Calculated properties

hafnon (HfO₄Si), Hᵢ–Si_Hf complex
functional: HSE
remark: the host may rearrange around Si_Hf(+2)
association energy for Fermi energy at the valence band edge (positive if bound): 0.44 eV

GaAs₀.₆₂₂Sb₀.₃₇₈ (space group F4̄3m), random substitutional alloy
functional: r2SCAN+rVV10
mean nearest-neighbor Ga–Sb bond distance: 2.61 Å
mean nearest-neighbor Ga–As bond distance: 2.47 Å

wurtzite OZn, point defect Va_Zn
functional: HSE
ε(+/0) − Ev: 0.34 eV
Ec − ε(+/0): 2.19 eV
ε(0/−) − Ev: 0.74 eV
Ec − ε(0/−): 1.79 eV
ε(−/2−) − Ev: 1.09 eV
Ec − ε(−/2−): 1.44 eV

smithsonite (CO₃Zn) (space group R3̄c), point defect Li_Zn
functional: DD-RSH-CAM
remark: further charges may be stable
ε(0/−) − Ev: 1.78 eV
Ec − ε(0/−): 6.42 eV

C₁₂H₈N₄S₄Zn (space group C2/c), (100) surface plane, S-terminated, with CH beneath
functional: r2SCAN+rVV10
surface relaxation Δz of the outer S atoms (relative to the slab center, outward positive): -0.03 Å

H-type La₂O₇Si₂ (space group P1̄), point defect Va_O, site 2i at 0.06 0.98 0.15
functional: HSE
remark: further charges may be stable
ε(−/2−) − Ev: 6.44 eV
Ec − ε(−/2−): 0.44 eV

GePdTi (space group P6̄2m), (112̄1) surface plane, PdGe-terminated, with Ti beneath
functional: r²SCAN
WF: 4.50 eV

ordered In₀.₅Al₀.₅Sb (space group R3m), point defect Va_In
functional: r2SCAN+rVV10 with HSE06 band edges
remark: further charges may be stable
ε(2−/3−) − Ev: 0.62 eV
Ec − ε(2−/3−): 0.54 eV

GaPdYb (space group Pnma), (001) surface plane, Yb-terminated, with Pd beneath
functional: r²SCAN
surface relaxation Δz of the outer Yb atoms (relative to the slab center, outward positive): -0.06 Å

Ag₂HgSe₂SnTe₂ (space group C2), (001) surface plane, terminated by half a layer of Hg, with Te beneath, from the bulk band edges
functional: r2SCAN+rVV10
IP: 5.14 eV

CuMg₂Pd₃ (space group P3̄m1), (112̄0) surface plane, CuMg2Pd3-terminated, with CuMg2Pd3 beneath
functional: r²SCAN
surface relaxation Δz of the outer Pd atoms (relative to the slab center, outward positive): -0.12 Å
surface relaxation Δz of the outer Cu atoms (relative to the slab center, outward positive): -0.08 Å
surface relaxation Δz of the outer Mg atoms (relative to the slab center, outward positive): 0.15 Å

CdS (space group P6₃mc), (112̄0) surface plane, CdS-terminated, with CdS beneath
functional: r2SCAN+rVV10
surface relaxation Δz of the outer Cd atoms (relative to the slab center, outward positive): -0.46 Å
surface relaxation Δz of the outer S atoms (relative to the slab center, outward positive): 0.16 Å

GeMoZr (space group Pnma), point defect Va_Zr⁰, Zr-rich
functional: r²SCAN
E_f: 3.60 eV

C₁₂H₆KN₄O₂S (space group P2₁/m), (010) surface plane, O-terminated, with KC₁₂N₄H₆S beneath, from the bulk band edges
functional: HSE
IP: 5.18 eV

ClLuO₄W (space group P1̄), (001) surface plane, O-terminated, with W beneath
functional: r²SCAN
calculated Eg,surf: 3.87 eV

Ba₃P₂S₈ (space group P3̄m1), (101̄1) surface plane, terminated by 2 S, with Ba beneath, from the bulk band edges
functional: HSE
conduction band minimum below the vacuum level: 2.93 eV

As₂LaRu₂ (space group I4/mmm), (001) surface plane, terminated by half a layer of La, with As beneath
functional: r²SCAN
surface relaxation Δz of the outer La atoms (relative to the slab center, outward positive): -0.52 Å

brannerite-type CuO₆V₂ (space group C2/m), (110) surface plane, O-terminated, with O and V beneath
functional: r²SCAN
surface relaxation Δz of the outer O atoms (relative to the slab center, outward positive): 0.13 Å

Bi₇La₂O₁₄ (space group P1)
functional: r2SCAN+rVV10
exfoliation energy per unit area: 23.9 meV/Å^2
E_exf: 45 meV atom⁻¹
ΔV_vac across the monolayer: 0.31 eV

BCa₃O₃Sb (space group P6₃/mmc), point defect Be_B
functional: r2SCAN with HSE06 band edges
remark: further charges may be stable
number of unpaired electrons (q = 0): 1
number of unpaired electrons (q = -1): 0.00

Cl₂NbSe₂ (space group P1̄), point defect Va_Nb
functional: HSE
remark: further charges may be stable
ε(0/−) − Ev: 0.84 eV
Ec − ε(0/−): 1.03 eV
ε(−/2−) − Ev: 1.70 eV
Ec − ε(−/2−): 0.18 eV

La₄N₂Se₃ (space group C2/c), point defect Va_La, site 8f at 0.16 0.42 0.57
functional: r2SCAN+rVV10 with HSE06 band edges
ε(3+/2+) − Ev: 0.94 eV
Ec − ε(3+/2+): 1.45 eV

BaBi₀.₅Zr₀.₅O₃ (space group Pm3̄m), random substitutional alloy
functional: r²SCAN
mean nearest-neighbor Zr–O bond distance: 2.11 Å
mean nearest-neighbor Bi–O bond distance: 2.20 Å

SrBi2O6 (space group P-31m), (10-10) surface, ending in half a plane of SrO2 over Bi
functional: r²SCAN
surface relaxation Δz of the outer O atoms (relative to the slab center, outward positive): -0.01 Å
surface relaxation Δz of the outer Sr atoms (relative to the slab center, outward positive): -0.25 Å